First-principles data

Task: estimate the RPBE-D3//r2SCAN+rVV10 result for Sn(NMe2)4 adsorbed on Si(100)-(2×1), with one H on each dimer atom (coverage 0.85 per nm², intact) (remark: not checked against measurements; at best metastable, as a reacted form is lower in r2SCAN+rVV10).
Answer: energy of adsorption, negative when adsorption is favorable -0.57 eV

Task: estimate the HSE06-D3//r2SCAN+rVV10 result for CF3COOH on α-cristobalite SiO2(101) with 4.9 single silanols per nm² (coverage 0.61 per nm², intact) (remark: the same calculation in r2SCAN+rVV10 missed its lab check).
Answer: energy of adsorption, negative when adsorption is favorable -0.86 eV

Q: What does rev-vdW-DF2 give for MoO2Cl2 adsorbed on Mo(110) already carrying 5.3 H adatoms per square nanometre (1.12 nm² cell) (remark: this method missed its lab check on clean surfaces; it may split as it lands)?
A: The Ead (negative = bound) is -4.89 eV and the ΔΔE_ads vs. clean surface (positive = weaker binding) is 0.10 eV.

Task: estimate the RPBE-D3//r2SCAN+rVV10 result for BuOH adsorbed on 4H-SiC(0001), with one OH on each top Si atom (coverage 1.02 per nm², intact) (remark: not checked against measurements; an idealized termination).
Answer: energy of adsorption, negative when adsorption is favorable -0.53 eV

Task: estimate the r2SCAN+rVV10//rev-vdW-DF2 result for SiCl2/Rh(211) (remark: the same calculation in rev-vdW-DF2 missed its lab check; some starts fell apart, so it may be short-lived; the slab's lower magnetic state isn't used).
Answer: Ead (negative = bound) -4.50 eV and E_f [HCl(g)/SiH4(g)/H2(g) reference] -4.42 eV

Q: What does optB88-vdW//rev-vdW-DF2 give for CHCCHO/Cu(111) (remark: the same calculation in rev-vdW-DF2 missed its lab check)?
A: The Ead (negative = bound) is -1.67 eV and the E_f [CH4(g)/H2O(g)/H2(g) reference] is 5.11 eV.

Q: What does RPBE//rev-vdW-DF2 give for N2 adsorbed on Ru(0001) (remark: the same calculation in rev-vdW-DF2 missed its lab check)?
A: The Ead (negative = bound) is -0.31 eV and the energy of formation from NH3(g) and H2(g) is 1.30 eV.

Q: What does RPA+rSE@PBEsol//r2SCAN+rVV10 give for hydroxylated anatase TiO2(001) (4.7 terminal OH per nm²) with adsorbed RuO4 (coverage 0.78 per nm², intact) (remark: not checked against measurements; the real surface's reconstruction is left out)?
A: The energy of adsorption, negative when adsorption is favorable is -0.57 eV.

Task: estimate the rev-vdW-DF2 result for SiMe3(NEt2) adsorbed on bare RuO2(110) (coverage 0.85 per nm², intact) (remark: the same calculation in r2SCAN+rVV10 missed its lab check; at best metastable, as a reacted form is lower in r2SCAN+rVV10).
Answer: energy of adsorption, negative when adsorption is favorable -1.44 eV

Q: What does rev-vdW-DF2//r2SCAN+rVV10 give for 3-hexyne adsorbed on diamond(100)-(2×1), with one H on each dimer atom (coverage 0.99 per nm², intact) (remark: not checked against measurements)?
A: The energy of adsorption, negative when adsorption is favorable is -0.45 eV.

Q: What does rev-vdW-DF2//r2SCAN+rVV10 give for AuMe3(PMe3) adsorbed on hydroxylated α-Al2O3(0001), with 15.3 bridging OH per nm² (coverage 0.73 per nm², intact) (remark: not checked against measurements)?
A: The energy of adsorption, negative when adsorption is favorable is -0.95 eV.

Task: estimate the r2SCAN+rVV10 result for ZnEt2 adsorbed on hydroxylated monoclinic ZrO2(-111), with 4.5 bridging OH per nm² (coverage 0.75 per nm², intact) (remark: not checked against measurements; a bond of the surface opens).
Answer: energy of adsorption, negative when adsorption is favorable -1.54 eV

Task: estimate the vdW-DF2 result for BCl3/TiN(111) (Ti-terminated, clean) (coverage 1.08 per nm², intact) (remark: the same calculation in r2SCAN+rVV10 missed its lab check; at best metastable, as a reacted form is lower in r2SCAN+rVV10).
Answer: energy of adsorption, negative when adsorption is favorable -2.26 eV

Q: What does ωB97M-V//r2SCAN+rVV10 give for Ta(NtBu)(NEt2)3 adsorbed on fluorinated wurtzite ZnO(10-10), with 11.9 F per nm² (coverage 0.50 per nm², intact) (remark: not checked against measurements; the surface is metastable, as it has a lower form; a bond of the surface opens)?
A: The energy of adsorption, negative when adsorption is favorable is -2.57 eV.

Task: estimate the r2SCAN+rVV10 result for InEt3 adsorbed on bare β-Ga2O3(010) (coverage 0.73 per nm², intact) (remark: not checked against measurements; partly dissociated, with a bond stretched by over 18%; the surface is metastable, as it has a lower form; at best metastable, as a reacted form is lower in r2SCAN+rVV10; a bond of the surface opens).
Answer: energy of adsorption, negative when adsorption is favorable -2.59 eV

Task: estimate the rev-vdW-DF2 result for CH4* on Si-terminated TiSi2(021) (C49 phase, cell with a < c < b) (remark: this method missed its lab check).
Answer: Ead (negative = bound) -0.13 eV

Task: estimate the rev-vdW-DF2//r2SCAN+rVV10 result for dicobalt hexacarbonyl tert-butylacetylene adsorbed on bare bixbyite Y2O3(111) (coverage 0.52 per nm², intact) (remark: not checked against measurements).
Answer: energy of adsorption, negative when adsorption is favorable -2.37 eV

Task: estimate the ωB97M-V//r2SCAN+rVV10 result for hexafluoroacetylacetone (enol) adsorbed on bare monoclinic HfO2(-111) (coverage 0.76 per nm², intact) (remark: not checked against measurements; at best metastable, as a reacted form is lower in r2SCAN+rVV10).
Answer: energy of adsorption, negative when adsorption is favorable -2.80 eV

Task: estimate the optB88-vdW//rev-vdW-DF2 result for HCl adsorbed on Ni/Si-terminated NiSi(111) precovered with 6.9 Cl per nm² (1.16 nm² cell) (remark: the same calculation in rev-vdW-DF2 missed its lab check on clean surfaces).
Answer: Ead (negative = bound) -0.33 eV and ΔΔE_ads vs. clean surface (positive = weaker binding) -0.03 eV

Q: What does r2SCAN+rVV10 give for adsorbed PH3 on clean GaN(10-10) (coverage 1.01 per nm², intact) (remark: not checked against measurements)?
A: The energy of adsorption, negative when adsorption is favorable is -1.05 eV.

Task: estimate the rev-vdW-DF2//r2SCAN+rVV10 result for ZrCp(NMe2)3 adsorbed on β-Si3N4(0001) with 6.0 NH2 and 6.0 NH per nm² (coverage 0.67 per nm², intact) (remark: not checked against measurements).
Answer: energy of adsorption, negative when adsorption is favorable -0.79 eV

Task: estimate the r2SCAN+rVV10 result for NH3 adsorbed on bare tetragonal SrTiO3(001) with TiO2 termination (coverage 0.83 per nm², intact) (remark: the real surface's reconstruction is left out).
Answer: energy of adsorption, negative when adsorption is favorable -1.23 eV

Q: What does optB88-vdW//rev-vdW-DF2 give for atomic F adsorbed on Mo/N-terminated β-Mo2N(001) (remark: the same calculation in rev-vdW-DF2 missed its lab check)?
A: The Ead (negative = bound) is -5.33 eV and the energy of formation from HF(g) and H2(g) is -1.54 eV.

Task: estimate the RPBE-D3//r2SCAN+rVV10 result for adsorbed WF6 on a hydroxylated rutile SnO2(110) slab with 4.7 terminal OH and 4.7 bridging OH per square nanometre (coverage 0.78 per nm², intact) (remark: not checked against measurements; depends on the slab's thickness).
Answer: energy of adsorption, negative when adsorption is favorable 0.02 eV